According to DFT (r2SCAN), a (110)-oriented Ca₃Mg₄Sc surface (#123) (13.4 Å thick film) has a surface energy of 0.7 J/m2.
According to DFT (PBEsol), the point defect Si_{Sb} in Al₂AsSb (#12) (1/18 substitution) has a lattice constant a of 6.487 Å, a lattice constant b of 3.801 Å, a lattice constant c of 6.962 Å, a mean distance from the doped site to its 6 nearest neighbours of 2.641 Å and a change in volume per atom of -0.744 %.
At the DFT (r2SCAN) level, a neutral La vacancy (13-fold site) in La3Rh2C2N3 (I4/mmm) (50-atom cell, from the pure elements) shows a defect formation energy of 3.4 eV.
At the DFT (r2SCAN) level, a (001)-oriented Pd₅S₂ surface (#15) (5.3 Å thick film) shows a work function of 5.4 eV.